Calculated properties

Crystal  System  Functional  Remark  Change in transition-state energy from the clean surface, with both energies relative to the gas [eV]
reaction IrCp(CO)2* → IrCp(CO)* + CO* on Ir(111) precovered with 3.7 NH per nm²  1.61 nm² of surface per periodic cell  r²SCAN+rVV10//rev-vdW-DF2  the same calculation in rev-vdW-DF2 missed its lab check on clean surfaces' barriers; the layer has a lower arrangement that the search missed; the search may have missed a lower arrangement of the layer; it binds differently on the clean surface  0.82